Computed values

an O vacancy near the interface of SiO2 on 4H-SiC(11-20), 0.6 Å into the amorphous SiO2 from interface 1, at a site bonded to 2 Si / HSE (remark: one site in one model; this method missed its lab check) / effective correlation energy U (charge +1): 0.13 eV
substitutional N at the O site in low-density amorphous InGaZnO4 (ρ = 5.24 g/cm³), at an O site originally bonded to Zn at 2.00 Å, In at 2.04 Å, In at 2.05 Å / HISS (remark: a learned potential made the glass; not checked against measurements, and a related check on crystals missed; a single hole may be bound too weakly; one site in one model) / effective correlation energy U: -0.21 eV